First-principles data

A vacancy of O next to interstitial H in HfZrO4 (space group Pc) (on the O site with 2 Hf + 2 Zr neighbours at a mean 2.19 Å, net spin 1 μB at charge 0 and 0 μB at charge -1, in a metastable form at charge 0) was studied in r²SCAN (remark: one charge is never the lowest (negative U); such energies were too low in their lab check), where its vertical photoionization energy for electron emission from charge state -1 equals 1.46 eV.

Within r²SCAN, an ordered substitutional alloy with P occupying 1/16 of the Ge sites in Ge (space group Fd-3m) (Ge15P (R3m), uncharged cell, stretched in the [111] direction with all other strains free to relax) is found to have an interatomic distance of the most elongated Ge-P neighbor pair at 0% strain in tension of 2.453 Å, an interatomic distance of the most elongated Ge-P neighbor pair at 1% strain in tension of 2.468 Å, an interatomic distance of the most elongated Ge-P neighbor pair at 2.5% strain in tension of 2.501 Å, an interatomic distance of the most elongated Ge-P neighbor pair at 5% strain in tension of 2.566 Å, an interatomic distance of the most elongated Ge-P neighbor pair at 7.5% strain in tension of 2.654 Å and an interatomic distance of the most elongated Ge-P neighbor pair at 10% strain in tension of 2.754 Å.

Within rev-vdW-DF2, the decomposition of surface-bound HCOOH to surface-bound COOH and H on Mo(110) with 3.6 coadsorbed PF3 per nm² (simulation cell of 1.12 nm² in the surface plane) is found to have a TS C···H distance (bond cleavage) of 1.45 Å, a transition-state imaginary-mode wavenumber with immobile slab atoms, sign dropped of 634 cm^-1, a Q_ads^TS (Bader, net) of -0.87 e and a zero-point vibrational energy correction to the forward reaction barrier of -0.16 eV.

Within GGA-PBEsol, one Ir adatom on bare α-quartz SiO2(0001) with a siloxane-closed (Si–O–Si) termination (remark: the same calculation in r2SCAN+rVV10 missed its lab check on barriers) is found to have a ΔE_hop, easy direction of 1.481 eV.

A surface O atom (bonded to Al, and to B of the adsorbate; level with the adsorbate-free surface's top heavy atom) beside intact adsorbed BCl3 on AlN(0001) slab with a mixed top termination of 75% Al–OH and 25% Al–H2O (θ = 1.00 nm⁻²) was studied in HSE06 ΔSCF on r²SCAN+rVV10 geometries (remark: its lab check passed, but had no case like this; the slab has an unscreened polarization field; the surface is metastable, as it has a lower form; the slab's own field lowers the top's lines by roughly 0.55 eV against the substrate's; a bond of the surface opens), where its O 1s binding energy (referenced to the vacuum level of the adsorbate-free surface, calibrated to one measured line) equals 535.67 eV.

Within PBEsol on HSE06 geometries, Ni on Hf's site in HfSiO4 (space group I41/amd) (charge -2, spin 1, about C2v symmetry, nucleus: Ni with 6 O at 2.07 to 2.20 Å, part of the defect and with the most spin) (remark: not checked against measurements) is found to have a nickel-61 quadrupolar coupling constant CQ of -12.2 MHz.

Within r²SCAN on HSE06 geometries, Ba_{Hf}–W_{Hf} in monoclinic HfO2 (space group P21/c) (charge +1, spin 1/2, about C1 symmetry, nucleus: Hf with 7 O at 2.00 to 2.79 Å, 2.79 Å from the atom with the most spin) (remark: a lower, rearranged state exists; the isotropic part lacks core polarization) is found to have a Hf-177 isotropic HFCC of -13.7 MHz and a ¹⁷⁷Hf dipolar HFC A_dip (A∥ = A_iso + 2A_dip) of 0.29 MHz.

H diffusion along the coincidence interface of Cu(111) with two sheets of graphene (near-coincidence match of 12:13 surface cells, in-plane rotation 16.1°, misfit accommodated by straining graphene -1.5% and -1.5%) was studied in RPBE+D4 (remark: the same calculation in r2SCAN missed its lab check; an idealized interface), where its segregation energy from the Cu lattice interior, most stable bulk site as reference (negative = stable segregation) equals -0.57 eV.

The reaction S(g) → S(surface) on initially bare ZrN(100), after adsorbing 4.8 S per nm² (0.84 nm² cell) was studied in rev-vdW-DF2//r²SCAN+rVV10 (remark: not checked against measurements; a rebuilt layer, which a real surface needn't reach), where its mean reaction energy between zero coverage and this coverage equals -4.57 eV.

Within r²SCAN-D4/SMD//B3LYP-D4 with no outer waters and a literature proton hydration energy, [Pt(NH2OH)(H2O)3]²⁺(aq) ⇌ [Pt(NH2OH)(OH)(H2O)2]⁺(aq) + H⁺(aq) (ligand, in any protonation state: hydroxylamine) (remark: the same calculation in ωB97M-V/SMD missed its lab check; the method's mean absolute error on like measurements is 4.0 log units) is found to have an acid ionization constant (pK_a) at 25 °C of -3.4.

the reaction Co(iPr-amd)2(g) + 4 SiH3Cl(g) → CoSi2(s) + 2 HiPr-amd(g) + 2 SiCl2(g) + 5 H2(g) (HiPr-amd: N,N'-diisopropylacetamidine, iPr-amd: N,N'-diisopropylacetamidinate) was studied in ωB97M(2) with measured sublimation enthalpies and rev-vdW-DF2's formation energy of the solid (remark: the same calculation in ωB97M-V missed its lab check), where its change in enthalpy on reaction, ΔH, at 298 K equals 0.18 eV.

Within r²SCAN, a Zn atom (bonded to 4 O; 3.81 Å from the defect) at interstitial H (charge -1; as a hydroxyl; nearest metals Zn at 2.4 Å, Zn at 2.5 Å, Ga at 2.9 Å, Ga at 3.2 Å and In at 3.3 Å) in amorphous In-Ga-Zn oxide (In:Ga:Zn = 3:1:2) (remark: not checked against measurements; a learned potential made the glass; it may ionize in a larger cell; metals trap two of the electrons, and in HSE06 such forms are almost never as stable as charge +1; includes a lasting rearrangement of the glass; without the cell's charged background, about 0.2 eV higher per unit of positive charge; with the core hole its sign may differ) is found to have a ΔEB(Zn 1s, initial state) with respect to the pristine-film Zn average of -0.09 eV and a Zn 1s BE shift (initial state only, same atom, defective minus pristine) of -0.01 eV.